{"formula": "Sn₂FeCrCu₄S₈", "sg": "No. 119", "xc": "HSE", "total magnetic moment per atom [Bohr magnetons per atom]": 0.50}
{"formula": "Hf2Co2Zn", "case": "(010) film, about 10 Å thick (on the ordered crystal's own axes), with Fe for the outermost Co", "xc": "HSE", "total magnetic moment per atom [Bohr magnetons per atom]": 0.40}
{"formula": "Ni₂Pt₄Fe₃", "sg": "No. 12", "xc": "r²SCAN", "total magnetic moment per atom [Bohr magnetons per atom]": 1.39}
{"formula": "Mn₂Se₃", "sg": "No. 148", "xc": "optB88-vdW", "total magnetic moment per atom [Bohr magnetons per atom]": 1.08}
{"formula": "TlErSe₂", "sg": "No. 166", "xc": "HSE", "total magnetic moment per atom [Bohr magnetons per atom]": 0.75}
{"formula": "VNbO4", "sg": "I41/a", "case": "(001) surface, 10.1 Å film", "xc": "GGA-PBEsol", "total magnetic moment per atom [Bohr magnetons per atom]": 0.33}
{"formula": "NiPt", "sg": "P3m1", "case": "(11-20) surface, 6.7 Å film", "xc": "r²SCAN", "total magnetic moment per atom [Bohr magnetons per atom]": 0.68}
{"formula": "FeIr2", "sg": "P-3m1", "case": "(11-20) surface, 5.3 Å film", "xc": "r²SCAN", "total magnetic moment per atom [Bohr magnetons per atom]": 1.19}
{"formula": "In₄RhSc₅", "sg": "No. 123", "case": "(101) surface, slab thickness = 12.5 Å", "xc": "MGGAC", "remark": "doubtful", "total magnetic moment per atom [Bohr magnetons per atom]": 0.06}
{"formula": "HfCrAl4", "sg": "Pmma", "case": "(001) surface, 13.1 Å film", "xc": "r²SCAN", "total magnetic moment per atom [Bohr magnetons per atom]": 0.47}
{"formula": "NiFePd₂Co₆", "sg": "No. 38", "xc": "HSE", "total magnetic moment per atom [Bohr magnetons per atom]": 1.59}
{"formula": "MnRuBi3P", "sg": "Pm", "xc": "GGA-PBEsol", "remark": "not the ground state", "total magnetic moment per atom [Bohr magnetons per atom]": 0.35}
{"formula": "Fe₂MnF₈", "sg": "No. 121", "case": "(101) surface, slab thickness = 13.0 Å", "xc": "HISS", "remark": "not the ground state", "total magnetic moment per atom [Bohr magnetons per atom]": 1.36}
{"formula": "γ-FeLiO₂", "case": "(001) surface, slab thickness = 4.1 Å", "xc": "r²SCAN", "total magnetic moment per atom [Bohr magnetons per atom]": 1.18}
{"formula": "Mn₂CrSrF₈", "sg": "No. 65", "case": "(100) surface, slab thickness = 7.0 Å", "xc": "r2SCAN+rVV10", "remark": "not the ground state", "total magnetic moment per atom [Bohr magnetons per atom]": 1.17}
{"formula": "NiCo₂Ta", "case": "thin film exposing the (0001) face, approximately 12 Å thick, indexed in the ordered unit cell, with Ir on the outermost Co sites", "xc": "HSE", "total magnetic moment per atom [Bohr magnetons per atom]": 0.35}